[r²SCAN molecular dynamics] clean VN(100) surface, recoil ejection of V from the surface, V sitting 0.33 Å below the top atom, 5-fold coordinated to substrate N, kicked straight out along the normal, lateral cell area 0.67 nm², 0 K (remark: not checked against measurements; r2SCAN probably overstates the slab's magnetism; the free atom's calculated spin isn't the real one's): outward kinetic energy of the emitted vanadium atom far from the surface, estimated for a recoil of 8.125 eV = 0.06 eV, outward kinetic energy of the emitted vanadium atom far from the surface, estimated for a recoil of 11.53 eV = 3.60 eV